DFT results

Within r2SCAN, W substituting for Al at the Σ5 (310)[001] symmetric tilt grain boundary in θ-CuAl2 (substituting for Al 2.2 Å from the boundary plane, one solute atom per 0.91 nm²) (remark: not checked against measurements) is found to have a segregation energy from substitutional solution in the CuAl2 bulk (negative when the solute is bound) of -0.01 eV.
Ru substituting for Cu at the coincidence interface of Al-terminated θ-CuAl2(001) with TiN(001) (one solute atom per 0.72 nm², matched at 1:4 surface cells, rotated by 0°, TiN strained by 0.3% and 0.3%) was studied in PBEsol (remark: not checked against measurements; an idealized interface, with no sites tried inside the TiN), where its segregation energy at the most stable site, relative to a substitutional site in bulk CuAl2 (negative = favorable segregation) equals -0.78 eV.
Within r2SCAN, silicon substituting for copper at the coincidence interface between Al-terminated θ-CuAl2(001) and N-terminated WC-type TaN(0001) (substitution at the most compressed Cu site, coverage one solute per 1.08 nm², 3 and 15 surface cells matched, relative rotation 15°, TaN strained 0.1% and -3.7%) (remark: not checked against measurements; an idealized interface, with no sites tried inside the TaN) is found to have a segregation energy from substitutional solution in the CuAl2 bulk (negative when the solute is bound) of -0.14 eV.